Crystal; System; Method; Remark; Result
O_i in amorphous InGaZnO4 with a low mass density of 5.24 g/cm³; at a site where it rests at charge 0 as a peroxide ion, with O bonded to Zn at 2.11 Å, In at 2.21 Å, and O bonded to Ga at 1.90 Å, In at 2.25 Å, Fermi level at the conduction band minimum, against ½O2; hybrid DFT (HSE06); "a learned potential made the glass; not checked against measurements, and a related check on crystals missed; a single hole may be bound too weakly; one site in one model"; formation energy in charge state -1 0.10 eV
bare (111) face of copper; "reaction [C4H9S]* + AlMe2(OiPr) → Me* + [C4H9S]AlMe(OiPr) (AlMe2(OiPr) = isopropoxodimethylaluminium) at a full inhibitor layer of butanethiol (bound by BuSH → C4H9S* + ½ H2; 6.1 per nm²), less one molecule per cell,, 1.48 nm² supercell"; r2SCAN+rVV10; not checked against measurements; reaction energy before product desorption, relative to the separated reactants 0.05 eV